Computed values

We ran PBEsol on Ti2Co3Al (space group P4/mmm) and found that its magnetic moment is 0.3 μB per atom.
We ran r2SCAN on HfZr3C (space group Pm-3m) and found that its volume is 20 Å³ per atom.
We ran PET-OMat-S (machine-learned potential) on LaNiO2 (space group P4/mmm) (-1.6% biaxial strain in the (001) plane) and found that its energy relative to the unstrained cell is 8.056 meV/atom and its mean in-plane stress, positive in tension is -6.204 GPa.
When Sc2GaAlN4 (space group P4/mmm) (+2.4% biaxial strain in the (001) plane) is calculated with HSE06, the calculated band gap is 1.6 eV.
We ran PBEsol on CaReF6 (space group R-3) (+2% biaxial strain in the (11-20) plane, other dimensions held) and found that its magnetic moment is 0.4 μB per atom.
We ran PBEsol on CaZnSn (space group P4/nmm) and found that its formation energy is -0.5 eV per atom.
We ran r2SCAN on K2NaI2Br (space group Immm) and found that its highest zone-centre vibration of the computed cell is 139.4 cm⁻¹.
We ran r²SCAN+rVV10 on In3Ga3P4Sb2 (space group P3m1) and found that its volume is 26 Å³ per atom.